{"compound": "RbLiMgPo2", "space_group": "I-4m2", "method": "r2SCAN+rVV10 shifted to the HSE06 gap", "calculated absorption onset relative to the band gap [eV]": 0.18, "optical absorption edge at 10 μm⁻¹ (direct transitions only) [eV]": 3.27, "linear absorption coefficient (direct transitions, 589 nm) [per μm]": 0.29, "photovoltaic efficiency limit of a 0.5 μm film from direct optical transitions [%]": 17.3}
{"compound": "Hf3Pd4In", "space_group": "P4/mmm", "method": "r2SCAN", "ħω_p [eV]": 4.35, "Fermi velocity v_F (rms) [×10⁵ m/s]": 4.34, "resistivity–mean free path product (ρλ) [×10⁻¹⁶ Ω m²]": 12.1, "min. plasma freq. [eV]": 4.01, "largest intraband plasma frequency [eV]": 4.96, "best-axis ρλ [×10⁻¹⁶ Ω m²]": 9.30}
{"compound": "Ba2ZnSc(BO3)3", "space_group": "P-1, no. 2", "method": "r2SCAN", "number of electrons in occupied 5p states per Ba atom": 5.9, "centroid of the occupied Ba 5p PDOS (E_VBM = 0) [eV]": -10.40, "number of electrons in occupied 3d states per Zn atom": 9.9, "centroid of the occupied Zn 3d PDOS (E_VBM = 0) [eV]": -4.20, "number of electrons in occupied 3d states per Sc atom": 1.2, "centroid of the occupied Sc 3d PDOS (E_VBM = 0) [eV]": -3.08}
{"compound": "Cu7Ag", "space_group": "C2/m, no. 12", "method": "r2SCAN", "NN Cu–Cu separation [angstrom]": 2.48, "minimum Cu–Ag interatomic distance [angstrom]": 2.60}
{"compound": "KLiLaTe4", "space_group": "P4/nmm", "method": "r2SCAN+rVV10", "spectral reflectance R(λ) at 450 nm [%]": 20, "spectral reflectance R(λ) at 550 nm [%]": 18, "spectral reflectance R(λ) at 633 nm [%]": 53, "spectral reflectance R(λ) at 650 nm [%]": 54}
{"compound": "Ni2Rh", "space_group": "Immm", "method": "r2SCAN", "volume scaling exponent of the magnetic moment": 0.87, "modulus of hydrostatic compression [GPa]": 226}
{"compound": "Cs2Na3Br5", "space_group": "C2/m", "method": "r2SCAN+rVV10 shifted to the HSE06 gap", "refractive index in the long-wavelength limit": 1.66, "electronic part of the relative permittivity (ε_el)": 2.76, "n(589 nm)": 1.69, "Δn(λ → ∞)": 0.005, "589 nm birefringence": 0.006, "Abbe number": 37}
{"compound": "CdMnPoO6", "space_group": "P-31c, no. 163", "method": "r2SCAN", "electron DOS mass m_de [m0]": 0.56, "electron effective density of states (Nc) at 300 K [per cm³]": 1e+19, "ΔE to next CB (same spin) [eV]": 0.28, "hole eff. mass [m0]": 3.9, "effective hole mass for density of states calculations [m0]": 4.6, "hole effective density of states (Nv) at 300 K [per cm³]": 2.4e+20}
{"compound": "ScNiIrAl", "space_group": "F-43m, no. 216", "method": "r2SCAN", "minimum Ni–Al interatomic distance [angstrom]": 2.65, "minimum Sc–Ir interatomic distance [angstrom]": 2.65, "minimum Sc–Ni interatomic distance [angstrom]": 2.65}
{"compound": "Zr6TiRh5", "space_group": "Immm, no. 71", "method": "r2SCAN", "mean Bader effective charge Q_B of Zr [e]": 1.39, "mean Bader effective charge Q_B of Ti [e]": 0.51, "mean Bader effective charge Q_B of Rh [e]": -1.78}
{"compound": "LaYNiIr", "space_group": "Amm2, no. 38", "method": "r2SCAN", "N(E_F) including spin-orbit coupling [per eV per atom]": 0.61, "cohesive energy including spin-orbit coupling [eV per atom]": 5.29}
{"compound": "Ca3MgZn", "space_group": "Cmcm, no. 63", "method": "r2SCAN", "number of electrons in occupied 3d states per Zn atom": 10, "occupied Zn 3d band center relative to the Fermi level [eV]": -6.99}
{"compound": "TiMo2Si6", "space_group": "C222", "method": "r2SCAN", "number of electrons in occupied 3d states per Ti atom": 3.2, "occupied Ti 3d band center relative to the Fermi level [eV]": -2.29, "number of electrons in occupied 4d states per Mo atom": 5.7, "occupied Mo 4d band center relative to the Fermi level [eV]": -3.22, "number of electrons in occupied 3p states per Si atom": 2.7, "occupied Si 3p band center relative to the Fermi level [eV]": -4.81}
{"compound": "Sc2ZnS", "space_group": "Cmcm", "method": "r2SCAN", "real relative permittivity (n² − k²) at 633 nm": -6.7, "imaginary part of the relative permittivity at 633 nm": 9.3}
{"compound": "Mn(NH2SO3)2·4H2O", "space_group": "P2_1/c, no. 14", "method": "r2SCAN+U+rVV10", "N-site V_zz [×10²¹ V/m²]": -7.95, "asymmetry parameter of the electric field gradient at N": 0.46, "magnitude of C_Q(N) [MHz]": 3.93, "highest nuclear quadrupole resonance frequency of nitrogen [MHz]": 3.40, "Mn-site V_zz [×10²¹ V/m²]": -2.40, "asymmetry parameter of the electric field gradient at Mn": 1}
{"compound": "α-lanthanum disulfide", "method": "r2SCAN", "bulk modulus K [GPa]": 73}
{"compound": "Y2PdZn2", "space_group": "C2/m", "method": "r2SCAN", "rigidity modulus [GPa]": 21.1, "modulus of elasticity in tension [GPa]": 58.2, "Poisson ratio": 0.38, "mass density [g/cm^3]": 6.51, "modulus of hydrostatic compression [GPa]": 78.1, "A_U": 1.2}
{"compound": "Fe3Al2Ge", "space_group": "P63/mmc", "method": "r2SCAN", "E_form [eV per atom]": -0.1}
{"compound": "Ba3AlBi3", "space_group": "Cmce", "method": "r2SCAN + SOC", "valence-band spin splitting [meV]": 0.00, "valence-band spin-splitting coefficient α [eV Å]": 0.00, "conduction-band spin splitting [meV]": 0.00, "spin-splitting parameter α of the conduction band [eV Å]": 0.00}
{"compound": "Sc2InN", "space_group": "P6_3/mmc, no. 194", "method": "r2SCAN", "elastic tensor component C11 [GPa]": 219, "elastic tensor component C12 [GPa]": 62.4, "elastic tensor component C13 [GPa]": 49.0, "elastic tensor component C33 [GPa]": 218, "elastic tensor component C44 [GPa]": 67.5}
{"compound": "AgMn3Cl8", "space_group": "C2/m, no. 12", "method": "r2SCAN+U+rVV10", "minimum Ag–Cl interatomic distance [angstrom]": 2.45, "minimum Mn–Cl interatomic distance [angstrom]": 2.49}
{"compound": "K3Pb2CeSe6", "space_group": "C2/m, no. 12", "method": "r2SCAN+rVV10", "N(E_F) including spin-orbit coupling [per eV per atom]": 0.57}
{"compound": "Zr4SnGeC2", "space_group": "P-6m2", "method": "r2SCAN", "mean imaginary part of the interband dielectric function from 800 to 2500 nm": 26}
{"compound": "TmBi2O4Cl", "space_group": "P4/mmm, no. 123", "method": "r2SCAN", "remark": "4f levels left out", "calculated smallest direct gap [eV]": 2.18, "calculated band gap with SOC [eV]": 1.78, "calculated smallest direct gap including spin–orbit coupling (SOC) [eV]": 2.03}